At the r2SCAN level, the (02-21) surface of MgHfO3 [R3c] shows a surface energy σ of 1.99 J m-2. At the r2SCAN level, a (310) slab of Hf2ZrN4 [Fd-3m, cubic] shows a surface energy σ of 1.63 J m-2. According to r2SCAN, the (201) surface of SrCd3O4 [C2/m] has a surface energy σ of 0.87 J m-2. According to r2SCAN+rVV10, a (010) slab of BaCr2O4 [P21/m, monoclinic] has a surface energy σ of 1.05 J m-2. According to r2SCAN+rVV10, the (110) surface of ZrTiAs [I4/mmm] has a surface energy σ of 2.08 J m-2. At the r2SCAN+U+rVV10 level, a (110) slab of NiNb2O6 [C2/c, monoclinic] shows a surface energy σ of 0.63 J m-2. According to r2SCAN, the (010) surface of Cs12Hg12GaSb11Se36 [Cm] has a surface energy σ of 0.19 J m-2. At the r2SCAN level, the (211) surface of Zn2VO4 [Imma] (remark: may be polar) shows a surface energy σ of 1.07 J m-2. At the r2SCAN level, a (0001) slab of Fe5Ge [P-3m1, trigonal] shows a surface energy σ of 1.95 J m-2. At the r2SCAN level, a (010) slab of GdTh5 [Cmmm, orthorhombic] shows a surface energy σ of 1.08 J m-2. At the r2SCAN level, a (112) slab of TiCu2P [I41/amd, tetragonal] shows a surface energy σ of 1.48 J m-2. At the r2SCAN level, the (11-1) surface of MnRh16Pt7 [Cm] shows a surface energy σ of 2.45 J m-2. According to r2SCAN, a (112) slab of Tm2AlSi2 [Immm, orthorhombic] has a surface energy σ of 1.36 J m-2. At the r2SCAN level, a (21-31) slab of MnAl3 [P-6m2, hexagonal] (remark: perhaps lowered by a distortion) shows a surface energy σ of 1.27 J m-2. According to r2SCAN, a (010) slab of ScFe2BC [Cmcm, orthorhombic] has a surface energy σ of 2.28 J m-2. According to r2SCAN+U+rVV10, a (021) slab of gamma-Fe2WO6 has a surface energy σ of 1.34 J m-2. According to r2SCAN, a (010) slab of Ta2Nb3B6 [Cmmm, orthorhombic] has a surface energy σ of 3.67 J m-2. At the r2SCAN level, the (20-21) surface of Sc2NiSi3 [P6/mmm] (no spin) shows a surface energy σ of 1.33 J m-2. At the r2SCAN level, a (11-26) slab of YMgCu10 [R3m, rhombohedral] shows a surface energy σ of 1.49 J m-2. According to r2SCAN, the (103) surface of La5Sb4Te [Immm] has a surface energy σ of 0.71 J m-2. At the r2SCAN level, a (10-11) slab of Ba3In2WO9 [P-3m1, trigonal] shows a surface energy σ of 1.13 J m-2. At the r2SCAN level, a (212) slab of SrPdCd4 [Pmma, orthorhombic] shows a surface energy σ of 0.77 J m-2. At the r2SCAN+rVV10 level, a (130) slab of LaYbSe3 [Cmcm, orthorhombic] shows a surface energy σ of 0.58 J m-2. At the r2SCAN level, the (110) surface of farringtonite Mg3(PO4)2 [P21/c] shows a surface energy σ of 0.76 J m-2. According to PBEsol, the (11-2) surface of Ta11RuSi24 [C2] has a surface energy σ of 2.18 J m-2. At the r2SCAN level, a (111) slab of CdAl4O7 [C2/c, monoclinic] shows a surface energy σ of 1.35 J m-2. According to r2SCAN+rVV10, a (102) slab of chalcopyrite MgSiSb2 (remark: perhaps lowered by a distortion) has a surface energy σ of 0.68 J m-2. According to r2SCAN, the (010) surface of MgIrO4 [P2/c] has a surface energy σ of 0.92 J m-2. At the r2SCAN level, a (122) slab of FeCo4Ni7 [P-1, triclinic] shows a surface energy σ of 2.24 J m-2. According to r2SCAN, a (011) slab of Ca7Ir16NbO48 [C2/m, monoclinic] has a surface energy σ of 0.98 J m-2. According to r2SCAN, a (101) slab of Ba2Au3Pb5 [Ibam, orthorhombic] has a surface energy σ of 0.44 J m-2. At the r2SCAN level, a (10-11) slab of SrPd6Ga4 [P-6m2, hexagonal] shows a surface energy σ of 1.24 J m-2.